Computed values

According to transition-state theory on HSE06-D3(BJ)//r²SCAN+rVV10, the reaction Mo(cht)(CO)3 → Mo(cht)(CO)2* + CO (Mo(cht)(CO)3 = tricarbonyl(cycloheptatriene)molybdenum) on hydroxylated ZrO2(-111) in the monoclinic phase, with 4.5 bridging OH/nm² (supercell area 1.33 nm², p_gas = 10 Pa) (remark: r2SCAN+rVV10 missed its lab check on sticking probabilities; a lower, reacted state exists; includes a rearrangement of the surface; the saddle may be that of another motion; with estimated vibrations) has an Arrhenius activation energy for reaction from the adsorbed state (250 °C) of 1.88 eV and a log10 of the rate constant from the adsorbed state in s⁻¹ at 250 °C of -5.5.
At the r²SCAN+rVV10 level, the reaction Rh(acac)3 → C15H20O6Rh* + H* (by C-H scission; Rh(acac)3 = tris(acetylacetonato)rhodium) at a full inhibitor layer of (dimethylamino)trimethylsilane (bound by SiMe3(NMe2) → SiC5H14N* + ½ H2; 1.9 per nm²), less one molecule per cell, on bare Ru(0001) (1.57 nm² cell) (remark: not checked against measurements; a higher saddle may lie on the way; an unconfirmed saddle) shows a ΔETS (vs. separated reactants) of -1.87 eV, an activation barrier from the adsorbed state of 0.23 eV and a ΔETS = ETS(with inhibitor) − ETS(without inhibitor), best site on each surface of 1.58 eV.
According to transition-state theory on optB88-vdW//r²SCAN+rVV10, the reaction Ru(tmm)(CO)3 → Ru(tmm)(CO)2* + CO* (Ru(tmm)(CO)3 = tricarbonyl(trimethylenemethane)ruthenium) at a full inhibitor layer of 1,3-dimethylimidazol-2-ylidene (bound by IMe → C5H7N2* + ½ H2; 3.4 per nm²) on TiN(100) (clean surface) (supercell area 1.78 nm², p_gas = 10 Pa) (remark: not checked against measurements; an unconfirmed saddle; its electronic state is in doubt; with estimated vibrations) has an Arrhenius activation energy for reaction from the adsorbed state (250 °C) of 1.06 eV, a log10 of the rate constant from the adsorbed state in s⁻¹ at 250 °C of 1.1 and a base-10 logarithm of the per-site forward rate in s⁻¹ at 250 °C, assuming no reverse reaction of -4.9.
According to rev-vdW-DF2//r²SCAN+rVV10, the reaction Ru(tmm)(CO)3 → Ru(tmm)(CO)2* + CO* (Ru(tmm)(CO)3 = tricarbonyl(trimethylenemethane)ruthenium) at a full inhibitor layer of thiophene (bound by thiophene → C4H3S* + ½ H2; 4.7 per nm²), less one molecule per cell, on pristine Cu(111) (1.48 nm² supercell) (remark: not checked against measurements; from a constrained structure, not a true saddle; the inhibitors move aside, over an unknown barrier) has a ΔETS (vs. separated reactants) of 1.83 eV, an activation barrier from the adsorbed state of 2.39 eV and a ΔETS = ETS(with inhibitor) − ETS(without inhibitor), best site on each surface of 1.88 eV.
At the transition-state theory on optB88-vdW//r²SCAN+rVV10 level, the reaction [C2H5O]* + HfCl4 → Cl* + [C2H5O]HfCl3 at a full inhibitor layer of ethanol (bound by EtOH + OH* → C2H5O* + H2O; 5.6 per nm²), less one molecule per cell, on Cu2O(100) with 5.6 bridging OH per nm² (a model of copper's native oxide) (1.43 nm² cell, gas at 10 Pa) (remark: not checked against measurements; from a constrained structure, not a true saddle; in the adsorbed product the ligand only bridges to the surface; other bonds change too; the top may be a constrained point on the way into the layer; with estimated vibrations) shows a log₁₀ of the net reaction rate per surface site (s⁻¹) at 150 °C, side reactions ignored of -0.2, a log₁₀ of the net reaction rate per surface site (s⁻¹) at 250 °C, side reactions ignored of -0.2 and a log₁₀ of the net reaction rate per surface site (s⁻¹) at 350 °C, side reactions ignored of -0.3.
According to r²SCAN+rVV10, tricarbonyl(cycloheptatriene)molybdenum adsorbed on a full inhibitor layer of acetic acid (bound by AcOH → C2H3O* + O* + ½ H2; 3.9 per nm²), less one molecule per cell, on bare Mo(110) (1.54 nm² cell) has a shortest distance from the molecule's O to the surface's Mo of 2.10 angstrom, a shortest distance from the molecule's C to the surface's Mo of 2.07 angstrom, a precursor Mo height above the top non-hydrogen atom of the undisturbed layer of -0.1 angstrom and a Bader charge of the adsorbate of -1.67 e.
According to optB88-vdW//r²SCAN+rVV10, the reaction WF6 → WF5* + F* at a full inhibitor layer of acetic acid (bound by AcOH → C2H3O2* + ½ H2; 7.4 per nm²), less one molecule per cell, on bare W(110) (1.48 nm² cell) (remark: not checked against measurements; the inhibitors move aside, over an unknown barrier) has a reaction energy to the adsorbed products, relative to the separated reactants of -0.01 eV.
According to ωB97M-V//r²SCAN+rVV10, the reaction Si-H* + Hf(NEtMe)4 → Si-NEtMe* + HfH(NEtMe)3 (Hf(NEtMe)4 = tetrakis(ethylmethylamido)hafnium) on Si(110):H with one Si–H bond per top-layer atom (1.25 nm² supercell) (remark: not checked against measurements) has a net reaction energy with reactants and products at infinite separation of 0.56 eV.